First-principles data

When Ru5Ni3 (Cmmm) is calculated with SevenNet-0 (machine-learned potential), the lowest optical phonon at the zone centre (negative if imaginary) is 42.26 cm⁻¹.

When Ge3Si (P21/m) (-2% (001) biaxial strain) is calculated with CHGNet 0.3.0 (machine-learned potential), the lowest optical phonon at the zone centre (negative if imaginary) is 42.74 cm⁻¹.

We ran PET-OMat-S (machine-learned potential) on BaLaAl2O6 (P4/mmm) and found that its lowest optical phonon at the zone centre (negative if imaginary) is 91.21 cm⁻¹.

We ran MACE-MPA-0+D3(BJ) (machine-learned potential) on CaAl2SnO6 (P-3m1) and found that its lowest optical phonon at the zone centre (negative if imaginary) is 108.7 cm⁻¹.

We ran PET-MAD-S 1.6 (machine-learned potential) on Mg4Zn3CdSe8 (C2) and found that its lowest optical phonon at the zone centre (negative if imaginary) is 48.87 cm⁻¹.

We ran EAM (force field) on TiMo7 (Cmmm) and found that its lowest optical phonon at the zone centre (negative if imaginary) is 53.24 cm⁻¹.

When YVIr2Sb2 (Pmn21) is calculated with PET-MAD-S 1.6 (machine-learned potential), the lowest optical phonon at the zone centre (negative if imaginary) is 48.21 cm⁻¹.

We ran MACE-MPA-0 (machine-learned potential) on FeMn2Pt3 (P3m1) (remark: not the ground state) and found that its lowest optical phonon at the zone centre (negative if imaginary) is 39.08 cm⁻¹.

We ran PET-OMat-S (machine-learned potential) on CrIr4Rh2Pd (P-4m2) and found that its lowest optical phonon at the zone centre (negative if imaginary) is 81.35 cm⁻¹.

We ran MACE-MPA-0 (machine-learned potential) on ScGaO3 (R-3) and found that its lowest optical phonon at the zone centre (negative if imaginary) is 162.8 cm⁻¹.

We ran DFT (PBEsol) on HgBe2SeTe2 (C222) and found that its lowest optical phonon at the zone centre (negative if imaginary) is -28.38 cm⁻¹.

We ran GAM on V4W (I4/m) and found that its lowest optical phonon at the zone centre (negative if imaginary) is 179.4 cm⁻¹.

When Sr2Al2O5 (Immm) is calculated with MACE-MPA-0 (machine-learned potential), the lowest optical phonon at the zone centre (negative if imaginary) is -58.37 cm⁻¹.

We ran PET-OMAD-S (machine-learned potential) on Ba3LaAg4 (R-3m) and found that its lowest optical phonon at the zone centre (negative if imaginary) is 37.89 cm⁻¹.

When Fe5CoNi2 (I4/mmm) is calculated with MACE-MPA-0 (machine-learned potential), the lowest optical phonon at the zone centre (negative if imaginary) is 115.5 cm⁻¹.

When Mo2V2S3Te5 (P3m1) is calculated with rVV10, the lowest optical phonon at the zone centre (negative if imaginary) is 14.99 cm⁻¹.

When CeNiAlGa3 (Cmcm) is calculated with MACE-MPA-0 (machine-learned potential), the lowest optical phonon at the zone centre (negative if imaginary) is 77.30 cm⁻¹.

When V4GaC2As (P-6m2) is calculated with PET-OMat-S (machine-learned potential), the lowest optical phonon at the zone centre (negative if imaginary) is 111.2 cm⁻¹.

We ran PET-OMat-S (machine-learned potential) on IrCo2NiSi4 (Pmmm) and found that its lowest optical phonon at the zone centre (negative if imaginary) is -88.10 cm⁻¹.

We ran PET-OMat-S (machine-learned potential) on Cu5NiAl6 (Cmmm) and found that its lowest optical phonon at the zone centre (negative if imaginary) is 12.20 cm⁻¹.

When TiMnIrPd (P42/mmc) is calculated with PET-OMat-S (machine-learned potential), the lowest optical phonon at the zone centre (negative if imaginary) is 88.59 cm⁻¹.

When TaPd8 (I4/mmm) is calculated with DFT (PBEsol), the lowest optical phonon at the zone centre (negative if imaginary) is 113.6 cm⁻¹.

When PbGe7 (P-4m2) is calculated with GFN1-xTB (tight binding), the lowest optical phonon at the zone centre (negative if imaginary) is 29.05 cm⁻¹.

We ran DFT (PBEsol) on Rh2Cu2Zn (R-3m) and found that its lowest optical phonon at the zone centre (negative if imaginary) is 69.45 cm⁻¹.

We ran r2SCAN meta-GGA on Ga2AlAsN2 (C2221) and found that its lowest optical phonon at the zone centre (negative if imaginary) is 123.4 cm⁻¹, its mean electronic relative permittivity is 7.726 and its long-wavelength refractive index (mean over directions) is 2.780.

We ran EAM (force field) on Fe3Ni2 (R-3m) and found that its lowest optical phonon at the zone centre (negative if imaginary) is 64.90 cm⁻¹.

We ran SevenNet-0+D3(BJ) (machine-learned potential) on C26H26S2 (P-1) (pressure: 4 GPa) and found that its lowest optical phonon at the zone centre (negative if imaginary) is 84.01 cm⁻¹.

When Cu9Zn2Ge (P4/mmm) is calculated with DFT (PBEsol), the lowest optical phonon at the zone centre (negative if imaginary) is 89.84 cm⁻¹.

When Sc2AsSb (R-3m) is calculated with MACE-MPA-0 (machine-learned potential), the lowest optical phonon at the zone centre (negative if imaginary) is 128.4 cm⁻¹.

We ran PET-MAD-S 1.6 (machine-learned potential) on PbGe6S2Se5 (C2/m) and found that its lowest optical phonon at the zone centre (negative if imaginary) is -101.5 cm⁻¹.

When Hg2SnSiP4 (I-4) is calculated with PET-OMAD-S+D3(BJ) (machine-learned potential), the lowest optical phonon at the zone centre (negative if imaginary) is 36.11 cm⁻¹.

When Sc3HfCd4 (P4/mmm) is calculated with DFT (PBEsol), the lowest optical phonon at the zone centre (negative if imaginary) is 62.53 cm⁻¹.